* diamond-cubic Ge (space group Fd-3m), defect pair of a substitutional Ga atom and a substitutional Sb atom, at the measured lattice, charge 0, atom: Sb with 1 Ga at 2.61 Å and 3 Ge at 2.61 Å, part of the defect: r²SCAN ground-state Bader charge of Sb -0.08 e
* tetragonal Ta4N3 (space group I4/mmm), Sb replacing Ta, vacancy-ordered rock-salt structure, lowest-energy inequivalent site: r²SCAN Bader charge on Sb -0.26 e, atomic magnetic moment of antimony 0 μ_B, defect relaxation volume 10.6 Å^3, nearest Sb–Ta separation 2.62 Å, nearest Sb–N separation 2.64 Å
* (101) surface of α-cristobalite SiO2 with a single-silanol density of 4.9 nm⁻², Sb atom (in C5H14OSbSiTe; bonded to O and Te, and to O of the surface) of the adsorbed product of the step O-Sb(OEt)2* + Te(SiMe3)2 → O-Sb(OEt)(Te(SiMe3))* + SiMe3(OEt) (earlier: Sb(OEt)3 binds at O-H and loses OEt as EtOH), adsorbed at an areal density of 0.61/nm²: r2SCAN on r2SCAN+rVV10 geometries (remark: the product may have lower forms) Bader charge on Sb in the ground state 1.50 e
* trigonal Ta2N (space group P-31m), Sb diffusion by exchange with a vacancy, substituting for Ta, as a complex with a vacant Ta site: r²SCAN Bader charge on Sb in the most stable configuration -0.66 e, μ(Sb) in the lowest-energy state 0 μ_B, relaxation volume in the lowest-energy state 3.4 Å^3, nearest antimony-tantalum separation in the lowest-energy state 2.61 Å, nearest antimony-nitrogen separation in the lowest-energy state 3.01 Å